Computed values

## MnV2Co6Ge3 [Immm]
PBEsol+DMFT results
largest long-lived d-shell local moment in the paramagnetic state: 3.527 Bohr magnetons
instantaneous d-shell moment (maximum over sites): 3.680 Bohr magnetons

## MgCoCrS4 [Imma], V substituting for Cr, 1 in 4
DFT-PBEsol results
total spin magnetic moment of the cell: 11 Bohr magnetons
highest spin moment of any atom: 2.697 Bohr magnetons

## ZnCN2(11-20) [R-3m], film thickness 9.7 Å
DFT-HSE06 results
surface formation energy: 0.37 J/m2

## PtNi3 [R-3m]
DFT-r2SCAN results
polycrystalline longitudinal elastic wave velocity vl: 5.160 km/s
transverse sound velocity vt of the polycrystalline aggregate: 2.664 km/s
elastic-constant Debye temperature TD: 388.9 K

## VCdI4, neutral Cd vacancy defect (Va_Cd) in a sheet, supercell size: 36 atoms
DFT-HSE06 results
remark: doubtful
calculated width of the largest electronic gap close to EF: 0.831 eV
calculated electronic gap between occupied and empty levels: 0.831 eV

## Ba2PtCu [R3m], (11-20) surface, 8.9 Å film
r2SCAN+SOC results
work function Φ: 2.49 eV

## CrMn2Ni(110) [Fm-3m], film thickness 4.0 Å
DFT-PBEsol results
remark: doubtful
work function Φ: 4.73 eV

## Na2CdTiO4 [I-4]
DFT-HSE06 results
lattice constant a: 5.103 Å
cell parameter along the c axis: 9.270 Å
crystal density: 3.719 g/cm3
nearest-neighbor distance averaged over all atoms: 1.989 Å
minimum atomic pair distance r_min: 1.817 Å